Formula; System; Theory; Remark; Result
single platinum atom substituted into the ruthenium lattice 4.2 Å beneath the (0001) face; -; RPBE on rescaled rev-vdW-DF2 geometries; the same calculation in rev-vdW-DF2 missed its lab check on pure metals; substitution energy E_sub (Pt on the Ru site, elemental solid reference states) -0.06 eV
one molybdenum atom incorporated on the nickel sublattice of NiSi2 at 0.7 Å below the silicon-terminated (111) face; -; r2SCAN+rVV10 on rescaled rev-vdW-DF2 geometries; the same calculation in rev-vdW-DF2 missed its lab check on pure metals; "E_f(Mo_Ni) vs. solid Mo and FM bulk Ni 1.71 eV; segregation energy E_seg with respect to the same type of site at a depth of 3.8 Å (negative if this site is favoured) -0.57 eV"
O in place of one Al atom in the top plane of the Al-terminated γ-TiAl(110) surface; indices of the four-atom cell, O relaxes off the site; RPBE on rescaled rev-vdW-DF2 geometries; the same calculation in rev-vdW-DF2 missed its lab check on pure metals; "substitution energy ΔE_sub (O reservoir: H2O gas minus H2, Al reservoir: solid Al) -0.16 eV; segregation energy E_seg with respect to the same type of site at a depth of 5.5 Å (negative if this site is favoured) -1.02 eV"
Cu substituting for one Al atom at a depth of 5.3 Å in Al-terminated Al3Ta(110); -; rev-vdW-DF2; this method missed its lab check on pure metals; substitution energy E_sub (Cu on the Al site, elemental solid reference states) 0.50 eV
In in place of one Si atom in the top plane of the Si-terminated TaSi2(10-12) surface; -; RPBE on rescaled rev-vdW-DF2 geometries; the same calculation in rev-vdW-DF2 missed its lab check on pure metals; "ΔE_sub (In from InH3(g) − 3/2 H2(g), Si to Si(s)) -1.18 eV; segregation energy E_seg with respect to the same type of site at a depth of 4.2 Å (negative if this site is favoured) -1.59 eV"
Sb substituting for one Si atom at a depth of 4.5 Å in Si-terminated IrSi(011); axis convention b < a < c; rev-vdW-DF2; "this method missed its lab check on pure metals; a whole plane shifted sideways, so it may depend on the slab's size"; ΔE_sub (Sb from SbH3(g) − 3/2 H2(g), Si to Si(s)) -0.09 eV
F in place of one Pt atom in the top plane of the Pt(111) surface; F relaxes off the site; r2SCAN+rVV10 on rescaled rev-vdW-DF2 geometries; the same calculation in rev-vdW-DF2 missed its lab check on pure metals; "F_Pt defect formation energy with chemical potentials fixed by gas-phase HF minus ½ H2 for F and the elemental solid for Pt 1.40 eV; segregation energy E_seg with respect to the same type of site at a depth of 4.6 Å (negative if this site is favoured) -1.46 eV"
substitutional Ag on one Si site 4.4 Å below the Si-terminated (112) surface of tetragonal MoSi2; -; r2SCAN+rVV10 on rescaled rev-vdW-DF2 geometries; the same calculation in rev-vdW-DF2 missed its lab check on pure metals; substitution energy E_sub (Ag on the Si site, elemental solid reference states) 3.21 eV
Hf in place of one Cu atom 3.6 Å below the Cu(100) surface; -; BEEF-vdW on rescaled rev-vdW-DF2 geometries; the same calculation in rev-vdW-DF2 missed its lab check on pure metals; "substitution energy E_sub (Hf on the Cu site, elemental solid reference states) 0.27 eV; segregation energy E_seg with respect to the same type of site at a depth of 5.4 Å (negative if this site is favoured) 0.08 eV"
N_Ni in NiSi(111) (Ni/Si-terminated, site depth 0.3 Å); b < a < c setting, N relaxes off-site; BEEF-vdW on rescaled rev-vdW-DF2 geometries; the same calculation in rev-vdW-DF2 missed its lab check on pure metals; "ΔE for host + NH3(g) → host with N replacing one Ni + 3/2 H2(g) + Ni(s, ferromagnetic) 1.15 eV; segregation energy E_seg with respect to the same type of site at a depth of 4.0 Å (negative if this site is favoured) -1.45 eV"
single oxygen atom substituted into the niobium lattice 2.2 Å beneath the (110) face; optimized geometry has O off its nominal site; BEEF-vdW on rescaled rev-vdW-DF2 geometries; "the same calculation in rev-vdW-DF2 missed its lab check on pure metals; metastable, as a structure with a displaced host atom lies lower"; "substitution energy ΔE_sub (O reservoir: H2O gas minus H2, Nb reservoir: solid Nb) 0.86 eV; segregation energy E_seg with respect to the same type of site at a depth of 4.6 Å (negative if this site is favoured) 0.28 eV"
Br_Ta defect at a depth of 3.3 Å in N-terminated ε-TaN(10-11); -; rev-vdW-DF2; this method missed its lab check on pure metals; Br_Ta defect formation energy with chemical potentials fixed by gas-phase HBr minus ½ H2 for Br and the elemental solid for Ta 6.71 eV
Pt in place of one Si atom 2.5 Å below the Si-terminated tetragonal WSi2(112) surface; -; RPBE on rescaled rev-vdW-DF2 geometries; "the same calculation in rev-vdW-DF2 missed its lab check on pure metals; metastable, as a structure with a displaced host atom lies over 1 eV lower"; "substitution energy E_sub (Pt on the Si site, elemental solid reference states) 1.41 eV; segregation energy E_seg with respect to the same type of site at a depth of 4.4 Å (negative if this site is favoured) -0.44 eV"
Ir_Cu in a-Cu50Zr50; mean of the per-site values; RPBE on r2SCAN geometries; "not checked against measurements; a learned potential made the glass"; E_sub with μ_Ir and μ_Cu set to the bulk elements -1.48 eV
single arsenic atom substituted into the molybdenum lattice 5.2 Å beneath the (111) face; -; rev-vdW-DF2; this method missed its lab check on pure metals; ΔE_sub (As from AsH3(g) − 3/2 H2(g), Mo to Mo(s)) -0.16 eV
substitutional Zr at a top-layer Al site of the Al-terminated θ-CuAl2(001) surface; -; r2SCAN+rVV10 on rescaled rev-vdW-DF2 geometries; the same calculation in rev-vdW-DF2 missed its lab check on pure metals; "substitution energy E_sub (Zr on the Al site, elemental solid reference states) -0.32 eV; segregation energy E_seg with respect to the same type of site at a depth of 4.7 Å (negative if this site is favoured) 0.30 eV"